DFT results

1. BaIrRh2In4 (R-3m), (10-10)-oriented surface, 5.2 Å thick film: r2SCAN+SOC (remark: doubtful: it includes the strain energy of another functional's geometry) specific surface energy 1.0 J/m²
2. HfRhAl (Pnma): HSE06 calculated band-gap energy 0.0 eV
3. HfZr4Zn5 (P4/mmm), Ta substituting for Hf, 1 in 4: PBEsol substitution energy 0.9 eV
4. TaVCuPtPd12 (Immm): r2SCAN formation energy -0.3 eV atom⁻¹
5. D019 MoIr3, Ag replacing Mo (AgMo), 1 of 6 replaced: r2SCAN substitution energy 2.6 eV
6. Mn3Rh, (111) film, about 8 Å thick, with Fe for the outermost Mn: PBEsol (remark: doubtful) ⟨dNN⟩ 2.429 Å, distance between the outermost atomic planes 6.279 Å, separation between a replacement atom and the closest atom in the rest of the thin film 2.407 Å
7. Ca2PF (Pmmn), (010) surface, 8.5 Å film: LDA VBM depth below vacuum 1.8 eV
8. TiTaMo3 (Fmm2), (010) surface, 9.1 Å film: HSE06 density of states within about 0.2 eV of the Fermi energy 0.666 states/eV per atom
9. ordered Ta0.75Nb0.25W (Pmmm), Sc replacing Ta (ScTa) (site 1 of 2), Sc doping level: 16.7%: LDA density of states within about 0.4 eV of the Fermi energy 0.829 states/eV per atom
10. FrZnBi (P-6m2): r2SCAN formation energy -0.3 eV atom⁻¹
11. MgNi4Ga3 (R-3m): r2SCAN length of lattice vector a 4.106 Å, lattice parameter c 20.15 Å, density ρ 7.928 g/cc, ⟨dNN⟩ 2.449 Å, separation of the closest pair of atoms 2.384 Å
12. BaCaPb (P4/nmm): r2SCAN+rVV10 harmonic mean of the directional hole effective masses 0.310 m_e